DFT results

Calculations on the band of the symmetric C-H stretch of CH3 bonded to N (mixed with the C-H stretch of CH3 bonded to N; 6 modes per cell) at the reacting site after the step Hf-O-H* + Hf(NMe2)4 → Hf-O-Hf(NMe2)3* + HNMe2 (earlier: HfCl4 binds at O-H and loses Cl as HCl, then H2O replaces the grafted group's Cl with OH, releasing HCl (three times)) on α-cristobalite SiO2(101) surface with 4.9 single silanol groups per nm² (cell area 1.6 nm²) with rev-vdW-DF2 (remark: such values missed their lab check in r2SCAN+rVV10; the product may have lower forms) yield an ω_harm (intensity-weighted mean) of 2858 cm-1.